Computed values

Formula & Symmetry & Case & Functional & Remark & Result \\
\hline
Se at the Σ9 (221)[1-10] symmetric tilt grain boundary in fcc Cu & - & substituting for Cu 2.2 Å from the boundary plane, one solute atom per 0.77 nm² & DFT (r2SCAN) & this method missed its lab check & ΔE_seg (bulk Cu substitutional reference, negative = exothermic segregation) -0.37 eV \\
elementary step cyclo[CH(CH2CH3)CH2CH2CH2CH2]* ⟶ cyclo[C(CH2CH3)CH2CH2CH2CH2]* + H* on the Ni-terminated (100) facet of δ-Ni2Si in the cell setting b < a < c & - & - & RPBE//rev-vdW-DF2 & not checked against measurements & ΔE of reaction with adsorbates at infinite separation 0.81 eV \\
ZrF4 (β polymorph), (100) surface & - & reaction Zr(OiPr)2* + F* + iPrOH(g) → Zr(OiPr)3* + HF(g) at a top Zr atom (originally bonded to 6 F), periodic surface cell, 1.54 nm² in area & ωB97M-V//r²SCAN+rVV10 & not checked against measurements; a state may be metastable & ligand-uptake reaction energy 0.61 eV \\
alpha-aluminium oxide & R-3c, rhombohedral & Al-site Hf, charge -1, atom: Hf with 6 O at 2.03 to 2.22 Å, part of the defect & DFT (r2SCAN) & - & ground-state Bader charge of Hf 1.58 e \\
amorphous indium gallium zinc oxide with an atomic ratio of In:Ga:Zn = 1:1:4 & - & O atom (bonded to 1 In, 1 Ga and 1 Zn; 3.44 Å from the defect) at an O vacancy holding one H (charge +1; as H on metal; the missing O was bonded to 1 Ga and 3 Zn; nearest metals Ga at 1.7 Å, Zn at 1.9 Å, Zn at 2.5 Å, Zn at 2.6 Å and Zn at 3.2 Å) & LAK on r²SCAN geometries & such values missed their lab check; a learned potential made the glass; includes a lasting rearrangement of the glass; the sign means little, as η is near 1 & C_Q(¹⁷O) 4.12 MHz \\
initially bare α-quartz SiO2(0001), closed by siloxane bridges, after adsorbing 2.8 HF per nm² & - & 1.44 nm² cell & r²SCAN+rVV10 & a rebuilt layer, which a real surface needn't reach & mean Bader charge of added F bonded to 1 Si -0.86 e; average F–Si bond length of added F bonded to 1 Si 1.567 Å \\
hexagonal HfRuGe & P-62m, hexagonal & crystal structure from r2SCAN & LAK + Boltzmann transport with a constant relaxation time & the same calculation in r2SCAN missed its lab check on Hall coefficients for a constant mean free path; a component's sign depends on the scattering that is assumed; so anisotropic that a polycrystal's value can lie far from the mean & weak-field ordinary Hall coefficient at 295 K with the magnetic field along the a axis 0.336 ×10⁻¹⁰ m³/C; weak-field ordinary Hall constant at 295 K for a c-axis field (positive if hole-like) -13.8 ×10⁻¹⁰ m³/C; ordinary ⟨RH⟩ (295 K, B → 0, orientation average) -4.37 ×10⁻¹⁰ m³/C \\
amorphous indium gallium zinc oxide with an atomic ratio of In:Ga:Zn = 2:2:1 & - & H atom (of a hydroxyl; nearest O at 0.963 and 2.36 Å; its O has In at 2.14 Å (which has 6 O), In at 2.15 Å (5 O)) at interstitial H (charge -1; as a hydroxyl; nearest metals In at 2.6 Å, In at 2.6 Å, In at 2.8 Å, Zn at 3.1 Å and In at 3.2 Å) & LAK on r²SCAN geometries & such values missed their lab check, which had only other elements; a learned potential made the glass; metals trap two of the electrons, and in HSE06 such forms are almost never as stable as charge +1; includes a lasting rearrangement of the glass & NQCC C_Q for ²H 0.311 MHz; asymmetry ηQ of the quadrupole coupling tensor 0.03 \\
A-type lanthanum(III) oxide & - & La-site Rh & r²SCAN with HSE06 band edges & less sure for a partly filled d or f shell; r2SCAN misplaces the host's 4f levels; the host's gap may be too narrow & transition level ε(3+/2+) measured from the VBM 1.05 eV; transition level ε(3+/2+) measured down from the CBM 4.23 eV; transition level ε(0/-) measured from the VBM 2.34 eV; transition level ε(0/-) measured down from the CBM 2.95 eV; transition level ε(-/2-) measured from the VBM 2.91 eV; transition level ε(-/2-) measured down from the CBM 2.37 eV \\
gas-phase electron-impact dissociative ionization e + CHBr2 → CBr2⁺ + H + 2e & - & - & B2GP-PLYP-D3(BJ)//ωB97X-D3(BJ) & not checked against measurements & thermochemical onset at 0 K 12.39 eV \\
gaseous SiF4(NHMe2) & - & name: (dimethylamine)tetrafluorosilicon & ωB97M-V without VV10//ωB97X-D3(BJ) & - & electric dipole moment 6.27 D \\
MoOCl4-reacted AlN(0001) (N-H* → N-MoOCl3*, HCl byproduct) with an initial termination of NH2 on 3/4 and NH3 on 1/4 of the top Al sites & - & H2 adsorbed, 1.00 nm² of surface per supercell & transition-state theory on HSE06-D3(BJ)//r²SCAN+rVV10 & not checked against measurements; the polar slab has an unscreened field; the precursor's own reaction is doubtful; the reference surface relaxed to a lower form & log10 k_des (k_des in s⁻¹) for desorption of the intact molecule at 150 °C 12.5; log10 k_des (k_des in s⁻¹) for desorption of the intact molecule at 250 °C 12.6; log10 k_des (k_des in s⁻¹) for desorption of the intact molecule at 350 °C 12.5; log10 k_des (k_des in s⁻¹) for desorption of the intact molecule at 450 °C 12.5 \\